DFT results

LiHgPO4 (P-421m)
functional: r²SCAN
remark: signs depend on the cell's orientation
electronic EO coefficient r41^el: 0.94 pm/V
electronic EO coefficient r63^el: 0.78 pm/V

tetragonal AsBaCa2Sb (P4mm, no. 99)
functional: r2SCAN and r2SCAN+rVV10
remark: signs depend on the cell's orientation
electronic EO coefficient r51^el: -2.36 pm/V
electronic EO coefficient r13^el: -2.20 pm/V
electronic EO coefficient r33^el: 0.79 pm/V

orthorhombic Ba(OH)2·H2O (Pmc21, no. 26)
functional: r2SCAN and r2SCAN+rVV10
remark: signs depend on the cell's orientation
electronic EO coefficient r42^el: -0.43 pm/V
electronic EO coefficient r51^el: -0.15 pm/V
electronic EO coefficient r23^el: -0.41 pm/V
electronic EO coefficient r33^el: -0.21 pm/V
electronic EO coefficient r13^el: -0.14 pm/V

tetragonal AgO4VZn (I-4, no. 82)
functional: r²SCAN
remark: signs depend on the cell's orientation
electronic EO coefficient r13^el: -1.16 pm/V
electronic EO coefficient r41^el: 1.89 pm/V
electronic EO coefficient r63^el: 2.08 pm/V
electronic EO coefficient r51^el: -1.05 pm/V

tetragonal Be4CdTe5 (I-4m2, no. 119)
functional: r2SCAN and r2SCAN+rVV10
remark: signs depend on the cell's orientation
electronic EO coefficient r51^el: 1.19 pm/V
electronic EO coefficient r13^el: 1.23 pm/V

InGeAsS (P3m1)
functional: r2SCAN and r2SCAN+rVV10
remark: signs depend on the cell's orientation
electronic EO coefficient r33^el: -4.50 pm/V
electronic EO coefficient r51^el: -2.46 pm/V
electronic EO coefficient r13^el: -1.95 pm/V
electronic EO coefficient r22^el: -1.92 pm/V

tetragonal K2CaZr(C2O4)4·8H2O (I-4, no. 82)
functional: r2SCAN and r2SCAN+rVV10
remark: signs depend on the cell's orientation
electronic EO coefficient r13^el: -0.32 pm/V
electronic EO coefficient r51^el: -0.32 pm/V
electronic EO coefficient r41^el: -0.05 pm/V
electronic EO coefficient r63^el: -0.05 pm/V

rhombohedral Cu4P10Sn (R3m, no. 160)
functional: r²SCAN
remark: signs depend on the cell's orientation
electronic EO coefficient r13^el: -0.81 pm/V
electronic EO coefficient r22^el: -2.13 pm/V
electronic EO coefficient r51^el: -0.88 pm/V
electronic EO coefficient r33^el: -1.30 pm/V